Simulation summary

| crystal | symmetry | case | method | result |
|---|---|---|---|---|
| intermetallic Ti<sub>2</sub>Mo | Fmmm, #69 | - | PBEsol | N(E) within ~0.2 eV of E<sub>F</sub> 1.350 states/eV per atom; Fermi velocity averaged over the Fermi surface 2.782 10⁵ m/s; ħω_p (directional average) 4.886 eV; direction-averaged ρλ 7.374 10⁻¹⁶ Ω m² |
| WMn<sub>2</sub>Si (tungsten manganese silicide) | Fm-3m, #225 | - | r2SCAN+rVV10 | N(E) within ~0.2 eV of E<sub>F</sub> 0.330 states/eV per atom; Fermi velocity averaged over the Fermi surface 2.164 10⁵ m/s |
| K<sub>2</sub>YRuO<sub>6</sub> (potassium yttrium ruthenium oxide) | Fm-3m, #225 | - | LDA | N(E) within ~0.2 eV of E<sub>F</sub> 0.376 states/eV per atom |
| intermetallic Ta<sub>2</sub>AuAl | Cmm2, #35 | - | rSCAN | N(E) within ~0.2 eV of E<sub>F</sub> 0.475 states/eV per atom; Fermi velocity averaged over the Fermi surface 4.245 10⁵ m/s |
| intermetallic Sc<sub>2</sub>CdIn | Fm-3m, #225 | - | PBEsol | N(E) within ~0.2 eV of E<sub>F</sub> 0.900 states/eV per atom; Fermi velocity averaged over the Fermi surface 2.365 10⁵ m/s |
| Hf4PdAl | I422 | - | HSE06 | N(E) within ~0.2 eV of E<sub>F</sub> 0.800 states/eV per atom |
| ScZrSnN (scandium zirconium tin nitride) | P-6m2, #187 | on the lattice of ScTiSnN | r2SCAN | N(E) within ~0.2 eV of E<sub>F</sub> 0.291 states/eV per atom |
| intermetallic Nb<sub>3</sub>Rh | Pm-3n, #223 | +2% biaxial strain in the (111) plane | PBEsol | N(E) within ~0.2 eV of E<sub>F</sub> 0.807 states/eV per atom; strain-induced change in total energy 11.57 meV/atom; ⟨σ<sub>∥</sub>⟩ (tension positive) 5.339 GPa |